First-principles data

Q: What does r²SCAN on HSE06 geometries give for an O atom occupying a C lattice site paired with a B atom occupying a Si lattice site in 4H-silicon carbide [P63mc] (4H polytype, charge 0, spin 1/2, on the hexagonal site of C and the quasi-cubic site of Si, about Cs symmetry, nucleus: C with 4 Si at 1.88 to 1.92 Å, 4.41 Å from the atom with the most spin) (remark: in a test radical the isotropic part was over 25% off the all-electron value)?
A: The isotropic ¹³C hyperfine coupling a is 29.1 MHz and the axial ¹³C hyperfine coupling b (A∥ = a + 2b) is 1.25 MHz.